Calculated properties

Q: What does r²SCAN+SOC give for InPd2Ga (space group Cmcm)?
A: The mean atomic volume is 16.1 Å³/atom.

Q: What does OFR2 give for Ba2AuAl7 (space group P-4m2)?
A: The formation enthalpy is -0.37 eV atom⁻¹.

Q: What does HISS+SOC give for SnCdSe2 (space group P6_3mc) (constrained to the SnZnSe2 lattice)?
A: The theoretical direct gap Eg,dir is 1.976 eV.

Task: estimate the HSE06 result for BaSrIn4S4Se4 (space group C222) (at 4 GPa).
Answer: lowest zone-center optical phonon frequency (negative if imaginary) 39.44 cm^-1

Task: estimate the PBEsol result for HfTi3C4 (space group Cmmm).
Answer: elastic-constant Debye temperature TD 757.0 K

Q: What does PBEsol give for Mo3Ag (space group Cmmm) (remark: without LO-TO splitting)?
A: The highest-frequency Γ mode without LO–TO splitting is 253 cm^-1.

Task: estimate the TASK result for Al2NP (space group Pmn2_1) (-2% isotropic strain within the (001) plane).
Answer: theoretical direct gap Eg,dir 1.469 eV

Q: What does r2SCAN give for CuAu-ordered GaAlN2 (space group P-4m2) (at 7.5 GPa)?
A: The theoretical band gap is 3.63 eV.